Simulation summary

gas-phase reaction Zr(NHEt)(NMe2)3 → Zr(NMe2)3 + NHEt / r2SCAN-D4//PBE0-D3(BJ) (remark: not checked against measurements) / enthalpy of bond dissociation at 298 K 363.2 kJ mol⁻¹
substitutional Ge at the Co site 3.0 Å below the Co/Si-terminated CoSi(100) surface / r2SCAN+rVV10 on rescaled rev-vdW-DF2 geometries (remark: the same calculation in rev-vdW-DF2 missed its lab check on pure metals; the slab may have a lower magnetic state; metastable, as a structure with a displaced host atom lies over 1 eV lower) / ΔE_seg (this site minus the equivalent site at 4.3 Å depth) -0.68 eV
wolfram (space group Im-3m), substitutional niobium impurity (Nb_W) / RPBE + defect scattering theory (remark: spin-orbit coupling would change it) / residual resistivity per atomic percent in the dilute limit 0.326 μΩ cm per at.%
SiCl3* dissociation to SiCl2* + Cl* at the (211) surface of rhodium / harmonic transition-state theory on RPBE//rev-vdW-DF2 (remark: no saddle was found on the path) / decadic logarithm of the forward rate coefficient in s⁻¹ at 200 °C 13.0 / decadic logarithm of the forward rate coefficient in s⁻¹ at 300 °C 13.1 / decadic logarithm of the forward rate coefficient in s⁻¹ at 400 °C 13.1 / common logarithm of the rate constant of the back reaction in s⁻¹ per site, at 300 °C and unit coverages 2.1
clean TiN(100) surface, surface Ti atom (bonded to 5 N, and to O of the adsorbate; 0.1 Å below the adsorbate-free surface's top heavy atom) beside intact adsorbed EtCOOH, areal coverage of 0.86 per square nanometer / r2SCAN ΔSCF on r2SCAN+rVV10 geometries (remark: its lab check passed, but had no case like this; its calibration, in a metal, may not carry over; at best metastable, as a reacted form is lower) / Ti 2p3/2 BE (vs. E_F, one-point calibration to experiment) 454.92 eV
fluorinated α-Al2O3(0001), with 15.3 F per nm², ligand transfer F* + TiCl4 → Cl* + TiFCl3, which hands Cl to a top Al atom (originally bonded to 3 O and 3 F), 1.37 nm² cell / RPBE//r2SCAN+rVV10 (remark: not checked against measurements) / pre-reaction adsorption energy, negative for a bound state 0.19 eV / overall reaction energy for the lowest-energy surface structure found, separated reactants to separated products 1.05 eV
amorphous SiO2 with 1.4 free OH per nm², ligand transfer O* + TiF4 → O-TiF3* + F*, which hands F to a top Si atom (originally bonded to 4 O), 1.45 nm² cell / transition-state theory on HSE06-D3(BJ)//r2SCAN+rVV10 (remark: not checked against measurements; a higher saddle may lie on the way; one patch of a glass that a learned potential made; the barrier may be largely the molecule's release from another site; the site is in a strained three-membered ring; the surface is metastable, as it has a lower form) / common logarithm of the reaction frequency per free site in s⁻¹ at 150 °C, gas supplied at 1 Torr 2.0 / common logarithm of the reaction frequency per free site in s⁻¹ at 250 °C, gas supplied at 1 Torr 1.7 / common logarithm of the reaction frequency per free site in s⁻¹ at 350 °C, gas supplied at 1 Torr 1.6 / log10 of the rate coefficient in s⁻¹ for crossing the activation barrier from the adsorbed state, 150 °C 2.8 / log10 of the rate coefficient in s⁻¹ for crossing the activation barrier from the adsorbed state, 250 °C 4.5 / log10 of the rate coefficient in s⁻¹ for crossing the activation barrier from the adsorbed state, 350 °C 5.7
NbRh (space group P4/mmm), r2SCAN structure / PBEsol + Boltzmann transport with a constant mean free path (remark: not checked against measurements; the lattice has imaginary phonons at 295 K in one or more functionals) / orbital contribution to the transverse MR ratio (3-axis avg., B·λ = 100 T·nm) 0.46 % / orbital contribution to the transverse MR ratio (3-axis avg., B·λ = 1000 T·nm) 14 % / orbital magnetoresistance with field parallel to current (average of three axes, B times mean free path = 100 T nm) 0.17 % / orbital magnetoresistance with field parallel to current (average of three axes, B times mean free path = 1000 T nm) 6.1 %
reaction CBr3I(g) → CBr2I(g) + Br(g) / B2GP-PLYP-D3(BJ)//ωB97X-D3(BJ) (remark: not checked against measurements) / bond dissociation energy at 0 K 2.23 eV
gaseous Si(SiH3)2⁺, doublet, cation of: bis(silyl)silicon / ωB97X-D3(BJ) / Si-Si distance (center to ligand) 2.365 Å / Si-Si-Si angle (at the central atom) 125 degrees
C at the Σ5 (210)[001] symmetric tilt grain boundary in fcc Ir, interstitial, 6.05 solute atoms per nm² / PBEsol + Landauer transport (remark: the same calculation in r2SCAN missed its lab check on pure metals' clean boundaries; the solute changed the boundary's structure; may not be converged) / ΔRA relative to the clean boundary 0.451 fΩ m² / specific resistance 0.899 fΩ m² / mean reflection coefficient for electrons 65.0 % / G/A (Landauer) 0.7230 ×10¹⁵ S/m²
bixbyite In2O3 (space group Ia-3), interstitial N / hybrid DFT (HSE06) (remark: a lower state may be missing; a charge may not be stable; the host's gap may be too narrow; this method missed its lab check) / trap level E_t − E_v (+2/+1) 2.08 eV / trap depth E_c − E_t (+2/+1) 0.53 eV / trap level E_t − E_v (+1/0) 2.21 eV / trap depth E_c − E_t (+1/0) 0.39 eV
MIM capacitor with TiN(001) electrodes, amorphous HfO2 and amorphous SiO2 dielectrics and 1.7 added O per nm², interstitial O (3.2 Å into the electrode from the electrode's outer plane against the amorphous HfO2; nearest its centre are O at 0.0 Å, Ti at 1.9 Å and Ti at 1.9 Å) in a stack / PBEsol on r2SCAN geometries (remark: atoms' shifts narrowly missed their lab check; one small model of the interface) / initial-state shift in the 2p binding energy of one titanium atom caused by the defect centered 3.5 Å away 0.04 eV
bare TiN(100) versus amorphous SiO2 with 4.1 OH per nm², initial uptake of bis(cyclopentadienyl)ruthenium after the inhibitor pyridine (100 Pa; a full layer wherever it stays), precursor at 10 Pa / transition-state theory on rev-vdW-DF2//r2SCAN+rVV10 (no better than guessing on published processes) (remark: this method missed its lab check on sticking probabilities; first steps on ideal surfaces, not a film's selectivity; one patch of a glass that a learned potential made; the slab has a lower form; this approach missed its lab check on selectivity; uptake on TiN(100) may be too low) / log₁₀ of the uptake selectivity ratio, TiN(100) over SiO2, at 150 °C -28.5 / log₁₀ of the uptake selectivity ratio, TiN(100) over SiO2, at 250 °C -23.9 / log₁₀ of the uptake selectivity ratio, TiN(100) over SiO2, at 350 °C -20.6
solid Ga(C12H22N3)(Me)2 (C12H22N3 has SMILES CN(C)Cc1ccc(CNC(C)(C)C)[n-]1), hypothetical molecular crystal built by substitution into the Al analogue's structure, P21/c, 4 f.u. per primitive cell / PBE0-D4//rev-vdW-DF2 (remark: the same calculation in rev-vdW-DF2 missed its lab check on differences between like compounds) / magnitude of the static lattice energy (vibrations neglected) 118.1 kJ mol⁻¹ / ΔH_subl at 298 K (est., static energy less 2RT) 113.2 kJ mol⁻¹ / D4 contribution to ΔE_sub (static) 114.3 kJ mol⁻¹
reactant complex of the gas-phase abstraction Ir(EtCp)(chd) + H → Ir(cyclo[C(CHCH3)CHCHCHCH])(chd) + H2, doublet; chd: 1,3-cyclohexadiene / PBE0-D3(BJ)//ωB97X-D3(BJ) (remark: not checked against measurements) / 298 K enthalpy referenced to the isolated reactants -2.3 kJ mol⁻¹
aqueous conversion of [As(HPO4)(OH)4]⁻ (trigonal bipyramidal, singlet, ligand bound by 1 phosphoryl O, protonated at phosphoryl O) to [AsO(H2PO4)(OH)3]⁻ (trigonal bipyramidal, singlet, ligand bound by 1 phosphoryl O, protonated at phosphoryl O ×2), balanced by liquid water; ligand, in any protonation state: phosphate / PBE0-D3(BJ)/SMD//B3LYP-D4 with no outer waters (remark: not checked against measurements) / standard ΔG at 25 °C 9.3 kJ mol⁻¹
the gas-phase reaction ZnH → Zn + H / PBE0-D3(BJ) / enthalpy of bond dissociation at 298 K 93.3 kJ mol⁻¹ / ΔS_rxn at 298 K and 1 bar 72 J/(mol K)
decomposition of adsorbed cyclo[CH2CH2CH2CH2CH2CH2CHCH] to adsorbed cyclo[CH2CH2CH2CHCH2CH2CHCH] and adsorbed H on Si-terminated IrSi(011) (cell axes b < a < c) / rev-vdW-DF2 / breaking C-H bond distance at the TS 2.02 Å / ν‡ (magnitude of the imaginary frequency, fixed slab) 484 cm⁻¹ / transition-state net Bader charge of the adsorbate -1.02 e / zero-point energy contribution to the forward activation barrier -0.22 eV
N doping on the O site in an amorphous Al2O3 capacitor stack with W(110) electrodes on both sides, interface #1, 1.4 Å from the electrode's outermost atomic layer, first shell of 1 Al and 3 W, 8.8×10¹³/cm² / DFT (r2SCAN) (remark: one site in one model; not checked against measurements) / E_form (E_F = electrode Fermi level, μ referenced to molecular N2 and O2) 2.11 eV
pristine am-InGaZnO4 surface, surface O atom (bonded to Ga, and to Zr of the adsorbate; 0.3 Å above the adsorbate-free surface's top heavy atom) beside reacted ZrCp(NMe2)3 (split into C9H17N2Zr (on O and Zn) and C2H6N (on Ga)), areal coverage of 0.86 per square nanometer / HSE06 ΔSCF on r2SCAN+rVV10 geometries (remark: its lab check passed, but had no case like this; one small patch, and a learned potential made the glass; other products may be lower) / BE(O 1s) relative to E_vac of the surface prior to adsorption (single-line experimental calibration) 536.46 eV / O 1s binding energy shift relative to the substrate peak 0.41 eV
amorphous Ga-Zn oxide (Ga:Zn = 1:2), O atom (bonded to 1 Ga and 2 Zn; 3.75 Å from the defect) at interstitial H (charge +1; as a hydroxyl; nearest metals Ga at 2.4 Å, Zn at 2.5 Å, Zn at 2.6 Å, Ga at 2.8 Å and Zn at 3.1 Å) / HSE06 on r2SCAN geometries (remark: such values missed their lab check; a learned potential made the glass; the sign means little, as η is near 1) / ¹⁷O quadrupole coupling C_Q (eQV_zz/h) -5.07 MHz
alpha-LiBi, after r2SCAN structural relaxation / PBEsol + Boltzmann transport with a constant mean free path (remark: the same calculation in r2SCAN missed its lab check; a component's sign depends on the scattering that is assumed; so anisotropic that a polycrystal's value can lie far from the mean) / normal Hall coefficient at 295 K (low field along a, negative for n-type conduction) 1.38 ×10⁻¹⁰ m³/C / initial slope dρ_H/dB of the ordinary Hall resistivity at 295 K for B ∥ c (negative if electron-like) -0.430 ×10⁻¹⁰ m³/C / low-field ordinary Hall constant at 295 K, averaged over field directions (positive if hole-like) 0.779 ×10⁻¹⁰ m³/C
a free-standing (100) film of 6 cation layers cut from antipolar orthorhombic (Pbca) HfO2, indexed on a 10.0 × 5.2 × 5.0 Å cell, with 2 × (O added as a peroxide) on each face per 26 Å² cell / HSE06 on r2SCAN+rVV10 geometries (remark: not checked against measurements; the k-mesh can miss a band edge) / E_EA from the bulk CB edge on the high-vacuum-level side of the film 4.55 eV / electron affinity from the bulk CBM at the surface with the lower vacuum level 3.08 eV
aqueous reaction in which HF breaks the Ge-Ge bond of the Ge model cluster Ge(OH)3-GeH3, 3 additional explicit water molecules, 1 M etchant, associative mechanism / ωB97M-V/C-PCM//B3LYP-D4 (remark: this method missed its lab check; ωB97M-V's barriers for Ge and SiGe are far above those from measured etch rates) / overall free-energy barrier ΔG‡ (25 °C, largest climb from the reactants or any earlier minimum) 162.5 kJ mol⁻¹ / log10 of the pseudo-first-order Eyring rate constant per bond in s⁻¹ at 25 °C and 1 mol/L etchant -15.7
YPb2 (space group Cmcm), r2SCAN-optimized geometry with lattice parameters c < a < b / r2SCAN + Boltzmann transport with a constant mean free path (remark: not checked against measurements) / orbital contribution to the transverse MR ratio (3-axis avg., B·λ = 100 T·nm) 2.8 % / orbital contribution to the transverse MR ratio (3-axis avg., B·λ = 1000 T·nm) 59 % / orbital magnetoresistance with field parallel to current (average of three axes, B times mean free path = 100 T nm) 1.5 % / orbital magnetoresistance with field parallel to current (average of three axes, B times mean free path = 1000 T nm) 28 %
platinum (space group Fm-3m), one nitrogen atom captured by a single vacancy / r2SCAN+rVV10 on rescaled r2SCAN geometries (remark: not checked against measurements; run without spin, though r2SCAN would give the crystal moments; a site further from the vacancy may bind it more) / log10 of the vacancy-to-host-atom ratio at which half of the nitrogen is trapped at 100 °C -2.6 / log10 of the vacancy-to-host-atom ratio at which half of the nitrogen is trapped at 400 °C -2.0 / log10 of the vacancy-to-host-atom ratio at which half of the nitrogen is trapped at 800 °C -1.6
CaSi (space group Cmcm) / DFT-PBEsol (remark: not checked against measurements) / Schottky formation energy per f.u. (isolated vacancies) 3.15 eV / formation energy of a well-separated antisite pair 5.41 eV / Ca Frenkel pair formation energy for well-separated defects 5.06 eV / Si Frenkel pair formation energy for well-separated defects 4.01 eV
Mo(110)-(2×1)-O (θ = 1/2, 3-fold hollow sites), C atom (in C5HF6O2; bonded to 3 F and C; one of 2 alike) of reacted hexafluoroacetylacetone (enol) (split into C5HF6O2 (on Mo) and H (on O)), areal coverage of 0.89 per square nanometer / r2SCAN on r2SCAN+rVV10 geometries (remark: other products may be lower) / C Bader charge (ground state) 1.80 e / net Bader charge of the core-ionized carbon atom, core-hole charge included 0.76 e / Bader electrons gained by the adsorbate upon core-hole creation (overestimates the charge transfer) 0.74
amorphous oxide with a metal composition of In:Ga:Zn = 2:1:2, O atom (bonded to 1 In, 1 Ga and 1 Zn; 2.64 Å from the defect) at interstitial H (charge -1; as a hydroxyl; nearest metals Zn at 2.4 Å, Zn at 2.4 Å, Zn at 2.6 Å, In at 2.9 Å and In at 3.0 Å) / LAK on r2SCAN geometries (remark: such values missed their lab check; a learned potential made the glass; it may ionize in a larger cell; metals trap two of the electrons, and in HSE06 such forms are almost never as stable as charge +1; includes a lasting rearrangement of the glass) / ¹⁷O quadrupole coupling C_Q (eQV_zz/h) 4.46 MHz
LiCaSi2 (space group Pnma), r2SCAN-relaxed structure, b < a < c / LAK + Boltzmann transport with a constant relaxation time (remark: the same calculation in r2SCAN missed its lab check on Hall coefficients for a constant mean free path; so anisotropic that a polycrystal's value can lie far from the mean) / normal Hall coefficient at 295 K (low field along a, negative for n-type conduction) 5.24 ×10⁻¹⁰ m³/C / normal Hall coefficient at 295 K (low field along b, negative for n-type conduction) 20.9 ×10⁻¹⁰ m³/C / initial slope dρ_H/dB of the ordinary Hall resistivity at 295 K for B ∥ c (negative if electron-like) 4.68 ×10⁻¹⁰ m³/C / low-field ordinary Hall constant at 295 K, averaged over field directions (positive if hole-like) 10.3 ×10⁻¹⁰ m³/C
rock-salt magnesium monoxide, antimony replacing magnesium (Sb_Mg), BTE-RTA, T = 300 K, q = +1, n_def = 1e20 cm⁻³, carrier-phonon scattering not included / PBEsol (partly with r2SCAN force constants) + T-matrix and Boltzmann transport (remark: the same calculation in r2SCAN missed its lab check on dopants that give free carriers; the defect's scattering is probably a little low) / frequency at which the cumulative κ_L reaches 50% of its total 6.2 THz / phonon mean free path (MFP) at which cumulative κ reaches 50% of the total 21 nm